Simulation summary

At the r2SCAN level, the (0 1 0) facet of LaAs₂ [P2₁/c] (film thickness 10.2 Å) shows a surface energy γ of 0.78 J/m².

According to HISS, the (0001) facet of Mn₃Ga₄ [R3̄m] (film thickness 13.0 Å) (remark: doubtful: it includes the strain energy of another functional's geometry) has a surface energy γ of 1.11 J/m².

At the PBEsol level, the (100) surface of BaSF [C2/m] (5.9 Å film) shows a surface energy γ of 0.63 J/m².

According to PBEsol, the (0 0 1) facet of BaCdO₂ [Pnma] (film thickness 6.0 Å) has a surface energy γ of 0.84 J/m².

At the HSE06 level, the (1 0 0) facet of LaCoN₃ [P1̄] (film thickness 12.1 Å) shows a surface energy γ of 0.58 J/m².

According to MEAM (force field), the (1 1 0) facet of MnCo₅ [P4/mmm] (film thickness 3.4 Å) has a surface energy γ of 1.84 J/m².

At the PET-MAD-S 1.6 (machine-learned potential) level, the (11-20) surface of Hg2ZnSTe2 [P3m1] (8.7 Å film) shows a surface energy γ of 0.20 J/m².

At the SCAN+rVV10 level, the (1 1 0) facet of Mg₄La₂PtAg [Amm2] (film thickness 5.8 Å) (remark: doubtful: it includes the strain energy of another functional's geometry) shows a surface energy γ of 1.23 J/m².

According to PET-OMat-S (machine-learned potential), the (1 0 0) facet of UCuAs₂ [P4/nmm] (film thickness 3.9 Å) has a surface energy γ of 0.95 J/m².

At the MACE-MPA-0 (machine-learned potential) level, the (010) surface of TiCoAl4 [Amm2] (7.8 Å film) shows a surface energy γ of 1.48 J/m².

According to LDA, the (0 1 0) facet of BiIn₃S₆ [P2₁/m] (film thickness 3.9 Å) (remark: doubtful: it includes the strain energy of another functional's geometry) has a surface energy γ of 0.41 J/m².

According to r2SCAN, the (0 1 0) facet of Mg₂Rh₃Si [Cmmm] (film thickness 19.0 Å) has a surface energy γ of 1.91 J/m².

According to HISS, the (0 1 0) facet of CaMg₃Zn [P2₁/m] (film thickness 6.4 Å) (remark: doubtful: it includes the strain energy of another functional's geometry) has a surface energy γ of 0.73 J/m².

According to PBEsol, the (010) surface of Nb3AsP2 [Fdd2] (10.7 Å film) has a surface energy γ of 2.27 J/m².

According to AM05, the (0 1 0) facet of HfNb₁₁ [Cmmm] (film thickness 20.9 Å) (remark: doubtful: it includes the strain energy of another functional's geometry) has a surface energy γ of 2.42 J/m².

According to r2SCAN+D3(BJ)-ATM, the (1 0 0) facet of ScRhPtIn [I4̄m2] (film thickness 6.4 Å) (remark: doubtful: it includes the strain energy of another functional's geometry) has a surface energy γ of 1.79 J/m².

According to LDA, the (0 1 0) facet of Rb₂Li₂PbO₄ [C2/m] (film thickness 5.1 Å) (remark: doubtful: it includes the strain energy of another functional's geometry) has a surface energy γ of 1.20 J/m².

According to r2SCAN, the (112̄0) facet of CuGaTe₂ [P3m1] (film thickness 6.4 Å) has a surface energy γ of 0.27 J/m².

According to PET-OMAD-S+D3(BJ) (machine-learned potential), the (0 1 0) facet of BeCuGaSe₃ [Cm] (film thickness 7.7 Å) has a surface energy γ of 0.72 J/m².

According to mBEEF, the (1 0 0) facet of YMnFeSi₂ [I4̄m2] (film thickness 3.8 Å) (remark: doubtful: it includes the strain energy of another functional's geometry) has a surface energy γ of 1.81 J/m².

At the TM level, the (1 0 0) facet of Y₃Sc₂InN₆ [C2/m] (film thickness 15.0 Å) (remark: doubtful: it includes the strain energy of another functional's geometry) shows a surface energy γ of 2.66 J/m².

According to BEEF-vdW, the (110) surface of Sc2RuNi [P4/mmm] (6.7 Å film) (remark: doubtful: it includes the strain energy of another functional's geometry) has a surface energy γ of 1.82 J/m².

According to LDA, the (0 1 0) facet of BaTiO₃ [C2/c] (film thickness 10.8 Å) (remark: doubtful: it includes the strain energy of another functional's geometry) has a surface energy γ of 0.77 J/m².

At the r2SCAN level, the (010) surface of GaAl2PSb2 [Cm] (6.3 Å film) shows a surface energy γ of 0.72 J/m².

At the rev-vdW-DF2 level, the (0 0 1) facet of ordered Cs₀.₅Li₀.₅I [P4/nmm] (film thickness 10.5 Å) shows a surface energy γ of 0.13 J/m².

According to PET-OMat-S (machine-learned potential), the (0 0 1) facet of Rb₂CuCl₂Br₂ [Cmce] (film thickness 7.1 Å) has a surface energy γ of 0.08 J/m².

At the HSE06 level, the (100) surface of Ta4W4Mo3 [C2/m] (14.3 Å film) (remark: doubtful: it includes the strain energy of another functional's geometry) shows a surface energy γ of 3.47 J/m².

At the r2SCAN level, the (1 1 0) facet of K₂CuO₂ [I4/mmm] (film thickness 10.9 Å) shows a surface energy γ of 0.19 J/m².

At the MACE-MPA-0 (machine-learned potential) level, the (101̄0) facet of Nb₂Co₃Al [P6₃/mmc] (film thickness 4.2 Å) shows a surface energy γ of 2.50 J/m².

According to LDA, the (100) surface of Au3Cu [I4/mmm] (4.0 Å film) (remark: doubtful: it includes the strain energy of another functional's geometry) has a surface energy γ of 1.86 J/m².

At the HSE06 level, the (1 1 0) facet of ordered Hf₀.₄Zr₀.₆N [I4/mmm] (film thickness 9.1 Å) (remark: doubtful: it includes the strain energy of another functional's geometry) shows a surface energy γ of 1.64 J/m².

According to LDA, the (1 0 1) facet of VCr₂Mn₃ [P4/mmm] (film thickness 8.0 Å) (remark: doubtful: it includes the strain energy of another functional's geometry) has a surface energy γ of 3.67 J/m².